Calculated properties

MgPd5Te [P4/mmm]
functional: r2SCAN meta-GGA
ε″ (interband, 0.5 eV): 22
ε″ (interband, 0.75 eV): 29
ε″ (interband, 1 eV): 49
ε″ (interband, 1.25 eV): 68
ε″ (interband, 1.5 eV): 49
ε″ (interband, 2 eV): 20